Computed values

Compound & Space group & Functional & Calculated absorption onset relative to the band gap [eV] & Birefringence value (Δn) at λ = 589 nm & Refractive index at a wavelength of 589 nm \\
\hline
RaTiO$_{3}$ & Amm2, orthorhombic & an independent-particle absorption spectrum (r2SCAN, shifted to HSE06's gap) & 0.49 & 0.110 & 2.22 \\